Computed values

r2SCAN gives interstitial O near the interface of amorphous Al2O3 on bixbyite In2O3(001) (5.0 Å into the amorphous Al2O3 from interface 1, bonded to 2 Al + 1 O at charge 0, bonded to 3 Al at charge -2) (remark: one site in one model; its depth differs with its charge; the same calculation in HSE06 missed its lab check) a 0/-2 thermodynamic transition level with respect to the VBM of bixbyite In2O3 of 1.33 eV.